Simulation summary

formula	system	functional	remark	result
bare TiN(100)	tricarbonyl(trimethylenemethane)ruthenium adsorbed on a full inhibitor layer of diethyl disulfide (bound by Et2S2 → 2 C2H5S*; 2.8 per nm²), less one molecule per cell,, 1.78 nm² cell	r²SCAN+rVV10	-	minimum O(molecule)–Ti(surface) distance 2.48 Å; height of the precursor Ru atom above the topmost heavy atom of the undisturbed layer 0.8 Å; net molecular charge in the adsorbed state (Bader partitioning) -0.06 e
amorphous Si3N4 with 4.3 NH2 and 4.3 NH per nm²	tetrakis(dimethylamido)hafnium adsorbed on a full inhibitor layer of phenol (bound by phenol → C6H5O* + H*; 1.7 per nm²), less one molecule per cell,, 1.16 nm² cell	transition-state theory on optB88-vdW//r²SCAN+rVV10	not checked against measurements; one patch of a glass that a learned potential made; the slab has a lower form; with estimated vibrations	molecular desorption activation energy from the local Arrhenius slope at 250 °C 1.31 eV; log10 of the rate coefficient for molecular desorption in s⁻¹ at 150 °C 7.4; log10 of the rate coefficient for molecular desorption in s⁻¹ at 250 °C 10.4; log10 of the rate coefficient for molecular desorption in s⁻¹ at 350 °C 12.4